Computed values

ordered In0.875Al0.125Sb [F-43m] was studied in r²SCAN, where its e-ph coupling parameter for 0.1 doped holes per atom using the r²SCAN functional equals 0.31, its logarithmic average phonon frequency ω_log at 0.1 holes per atom in r2SCAN equals 8.8 meV, its r2SCAN-based critical temperature for superconductivity in anisotropic theory under p-type doping of 0.1 holes per atom equals 0.0 K and its r2SCAN superconducting transition temperature at a doping of 0.1 holes per atom equals 0.0 K. beta′-Mg9Si5 was studied in r²SCAN, where its e-ph coupling parameter for 0.1 doped holes per atom using the r²SCAN functional equals 0.56, its logarithmic average phonon frequency ω_log at 0.1 holes per atom in r2SCAN equals 17.5 meV, its r2SCAN-based critical temperature for superconductivity in anisotropic theory under p-type doping of 0.1 holes per atom equals 3.7 K and its r2SCAN superconducting transition temperature at a doping of 0.1 holes per atom equals 3.3 K. Bi4As2S3 [P-3m1] was studied in r²SCAN, where its e-ph coupling parameter for 0.1 doped holes per atom using the r²SCAN functional equals 0.98, its logarithmic average phonon frequency ω_log at 0.1 holes per atom in r2SCAN equals 9.9 meV, its r2SCAN-based critical temperature for superconductivity in anisotropic theory under p-type doping of 0.1 holes per atom equals 8.0 K and its r2SCAN superconducting transition temperature at a doping of 0.1 holes per atom equals 8.0 K. Within r²SCAN, zinc-blende indium phosphide is found to have an e-ph coupling parameter for 0.1 doped holes per atom using the r²SCAN functional of 0.24, a logarithmic average phonon frequency ω_log at 0.1 holes per atom in r2SCAN of 13.8 meV, a r2SCAN-based critical temperature for superconductivity in anisotropic theory under p-type doping of 0.1 holes per atom of 0.0 K and a r2SCAN superconducting transition temperature at a doping of 0.1 holes per atom of 0.0 K. calcium telluride [Pm-3m] was studied in r²SCAN, where its e-ph coupling parameter for 0.1 doped holes per atom using the r²SCAN functional equals 0.44, its logarithmic average phonon frequency ω_log at 0.1 holes per atom in r2SCAN equals 7.3 meV, its r2SCAN-based critical temperature for superconductivity in anisotropic theory under p-type doping of 0.1 holes per atom equals 0.5 K and its r2SCAN superconducting transition temperature at a doping of 0.1 holes per atom equals 0.5 K. ordered AlSb0.5P0.5 [I-42d] was studied in r²SCAN, where its e-ph coupling parameter for 0.1 doped holes per atom using the r²SCAN functional equals 0.73, its logarithmic average phonon frequency ω_log at 0.1 holes per atom in r2SCAN equals 12.9 meV, its r2SCAN-based critical temperature for superconductivity in anisotropic theory under p-type doping of 0.1 holes per atom equals 5.1 K and its r2SCAN superconducting transition temperature at a doping of 0.1 holes per atom equals 5.0 K. Within r²SCAN, As2Se2S [C2/m] is found to have an e-ph coupling parameter for 0.1 doped holes per atom using the r²SCAN functional of 0.69, a logarithmic average phonon frequency ω_log at 0.1 holes per atom in r2SCAN of 9.5 meV, a r2SCAN-based critical temperature for superconductivity in anisotropic theory under p-type doping of 0.1 holes per atom of 3.8 K and a r2SCAN superconducting transition temperature at a doping of 0.1 holes per atom of 3.4 K.